Mg$_{3}$Si$_{6}$As$_{8}$ (space group P4$_{3}$32) by r²SCAN => volume 23.3 Å³/atom
TlAg$_{2}$MnCl$_{6}$ (space group P1) by r2SCAN+U+rVV10 => net moment 0.40 μB/atom